Simulation summary

Calculations on Ge, doped with 10^20.7 cm⁻³ Ga, grown at 900 °C with 10^−2.5 bar of hydrogen, annealed at 400 °C with VASP (PBEsol) yield a log10 hole carrier concentration (cm-3) of 20.70, an acceptor level above the valence band maximum of 0.00790 eV and a base-10 logarithm of the equilibrium solubility in cm⁻³ of 20.96.
With VASP (PBEsol), we obtain for diamond (C) containing 10^18.5 B atoms/cm³, synthesized in 10^−1 bar of hydrogen at 1000 °C and subsequently heat-treated at 600 °C (remark: hydrogen from H2 or its compound with the anion, whichever gives it the lower chemical potential) a log10 hole carrier concentration (cm-3) of 17.19 and a dopant supersaturation of -0.283 eV.
With HSE06 defect energies with mass action, we obtain for WS2–MoS2 alloy (20% MoS2) doped with Ta to 10^20.55 cm⁻³ and grown at 1100 °C at anion share 0.7 a log10 hole carrier concentration (cm-3) of 20.55 and a dopant supersaturation of -0.151 eV.
With VASP (PBEsol with hybrid band edges), we obtain for GaSb containing 10^18.83 Be atoms/cm³, grown at 400 °C and anion richness 0.6 (0 = anion-poor, 1 = anion-rich) a log10 hole carrier concentration (cm-3) of 18.83, an acceptor level above the valence band maximum of 0.0101 eV, a common logarithm of the compensating charge per cubic centimetre of 13.19 and a dopant supersaturation of -0.152 eV.
With HSE06 defect energies in mass action, we obtain for the 4H polytype of SiC containing 10^20.5 Al dopant atoms/cm³ after 2200 °C growth in a 10^−4 bar hydrogen ambient with anion share 1 followed by annealing at 1675 °C (remark: hydrogen from H2 or its compound with the anion, whichever gives it the lower chemical potential) a log10 hole carrier concentration (cm-3) of 19.75, a base-10 logarithm of the equilibrium solubility in cm⁻³ of 20.30 and a dopant supersaturation of 0.206 eV.
With VASP (PBEsol), we obtain for a crystal of CuInSe2 grown at anion share 0.8, copper share 0.5 and a temperature of 950 °C, with zinc doping of 10^18 per cm³ a log10 hole carrier concentration (cm-3) of 20.85, an acceptor level above the valence band maximum of 0.0386 eV and a dopant supersaturation of -0.917 eV.
Calculations on ZnTe with 10% CdTe, doped with 10^18.2 cm⁻³ As, grown at 800 °C with anion share 0.4 with our DFT code (r2SCAN) yield a log10 hole carrier concentration (cm-3) of 18.11 and a dopant supersaturation of -0.797 eV.
With VASP (PBEsol with hybrid band edges), we obtain for (Ge, Te) co-doped GaAs–15% GaP (10^18.85 cm⁻³ Ge, 10^18.8 cm⁻³ Te) annealed at 475 °C after growth at 1000 °C in 10^−1 bar of hydrogen at anion share 0 a log10 hole carrier concentration (cm-3) of 17.35, a base-10 logarithm of the equilibrium solubility in cm⁻³ of 20.35 and a dopant supersaturation of -0.515 eV.
Calculations on a crystal of GaSb with zinc doping of 10^20.1 per cm³, thermally annealed at 400 °C following 700 °C growth at anion share 0.8 under hydrogen at 10^−1 bar with HSE (33% exact exchange) defect energies in mass action yield a log10 hole carrier concentration (cm-3) of 20.10, a base-10 logarithm of the equilibrium solubility in cm⁻³ of 20.58 and a dopant supersaturation of -0.292 eV.
With VASP (PBEsol), we obtain for GaP containing 10^17.25 Be atoms/cm³, grown at 850 °C and anion richness 0.2 (0 = anion-poor, 1 = anion-rich) a log10 hole carrier concentration (cm-3) of 17.22, an acceptor level above the valence band maximum of 0.0392 eV and a dopant supersaturation of -1.15 eV.
With VASP (PBEsol with hybrid band edges), we obtain for SnS containing 10^18.41 Na atoms/cm³, grown at 490 °C and anion richness 1 (0 = anion-poor, 1 = anion-rich) a log10 hole carrier concentration (cm-3) of 19.27, an acceptor level above the valence band maximum of 0.00140 eV, a common logarithm of the compensating charge per cubic centimetre of 12.26 and a dopant supersaturation of -0.461 eV.
With VASP (PBEsol with hybrid band edges), we obtain for GaSb containing 10^18.92 Cd atoms/cm³, grown at 400 °C and anion richness 0.5 (0 = anion-poor, 1 = anion-rich) a log10 hole carrier concentration (cm-3) of 18.92, a common logarithm of the compensating charge per cubic centimetre of 13.43 and a dopant supersaturation of -0.0644 eV.
Calculations on the 4H polytype of SiC containing 10^17.2 Al dopant atoms/cm³ after 1300 °C growth in a 10^−1 bar hydrogen ambient with anion share 0.5 followed by annealing at 1200 °C with VASP (PBEsol with hybrid band edges) (remark: hydrogen from H2 or its compound with the anion, whichever gives it the lower chemical potential) yield a log10 hole carrier concentration (cm-3) of 15.38, a common logarithm of the compensating charge per cubic centimetre of 12.14, a base-10 logarithm of the equilibrium solubility in cm⁻³ of 18.64 and a dopant supersaturation of -0.861 eV.
With VASP (PBEsol), we obtain for GaP containing 10^17.1 Zn atoms/cm³, grown at 620 °C and anion richness 0.55 (0 = anion-poor, 1 = anion-rich) a log10 hole carrier concentration (cm-3) of 17.07, an acceptor level above the valence band maximum of 0.0404 eV and a dopant supersaturation of -0.989 eV.
With VASP (PBEsol with hybrid band edges), we obtain for GaSb–AlSb alloy (35% AlSb) doped with Si to 10^19.38 cm⁻³ and grown at 700 °C at anion share 0 a log10 hole carrier concentration (cm-3) of 19.37, a base-10 logarithm of the equilibrium solubility in cm⁻³ of 19.58 and a dopant supersaturation of -0.0783 eV.
Calculations on CuI, doped with 10^15 cm⁻³ Zn, grown at 250 °C with anion share 1 with HSE (33% exact exchange) defect energies in mass action yield a log10 hole carrier concentration (cm-3) of 20.69.
With VASP (PBEsol with hybrid band edges), we obtain for ZnTe containing 10^20.7 Li atoms/cm³, grown at 900 °C and anion richness 1 (0 = anion-poor, 1 = anion-rich) a log10 hole carrier concentration (cm-3) of 18.72, a common logarithm of the compensating charge per cubic centimetre of 19.94, a base-10 logarithm of the equilibrium solubility in cm⁻³ of 20.90 and a dopant supersaturation of -0.0279 eV.
Calculations on SnSe containing 10^20.25 Na atoms/cm³, grown at 495 °C and anion richness 0.5 (0 = anion-poor, 1 = anion-rich) with VASP (PBEsol with hybrid band edges) yield a log10 hole carrier concentration (cm-3) of 20.18, an acceptor level above the valence band maximum of 0.00163 eV and a dopant supersaturation of 0.151 eV.
With our DFT code (r2SCAN), we obtain for GaAs containing 10^20.7 Zn atoms/cm³, grown at 1000 °C and anion richness 0.68 (0 = anion-poor, 1 = anion-rich) a log10 hole carrier concentration (cm-3) of 20.70, a common logarithm of the compensating charge per cubic centimetre of 17.6 and a base-10 logarithm of the equilibrium solubility in cm⁻³ of 20.82.
Calculations on WS2–WSe2 alloy (30% WSe2) doped with Ta to 10^20.6 cm⁻³ and grown at 1100 °C at anion share 0.7 with VASP (PBEsol with hybrid band edges) yield a log10 hole carrier concentration (cm-3) of 20.60 and a dopant supersaturation of -0.0375 eV.
With VASP (PBEsol with hybrid band edges), we obtain for MoS2 containing 10^20.7 Nb atoms/cm³, grown at 1100 °C and anion richness 0.7 (0 = anion-poor, 1 = anion-rich) a log10 hole carrier concentration (cm-3) of 20.70, an acceptor level above the valence band maximum of 0.177 eV and a dopant supersaturation of 0.197 eV.
Calculations on SnS–SnSe alloy (10% SnSe) doped with Li to 10^17 cm⁻³ and grown at 400 °C at anion share 1 with our DFT code (r2SCAN) yield a log10 hole carrier concentration (cm-3) of 19.78.
With our DFT code (r2SCAN), we obtain for GaSe with dopant densities of 10^17.9 cm⁻³ for Zn and 10^20.7 cm⁻³ for Te after growth at 900 °C with anion share 0.8 a log10 hole carrier concentration (cm-3) of 17.22 and a dopant supersaturation of -0.159 eV.
With VASP (PBEsol with hybrid band edges), we obtain for GaAs containing 10^19.12 Be atoms/cm³, grown at 1000 °C and anion richness 0.38 (0 = anion-poor, 1 = anion-rich) a log10 hole carrier concentration (cm-3) of 19.12, a common logarithm of the compensating charge per cubic centimetre of 15.6, a base-10 logarithm of the equilibrium solubility in cm⁻³ of 20.19 and a dopant supersaturation of -0.536 eV.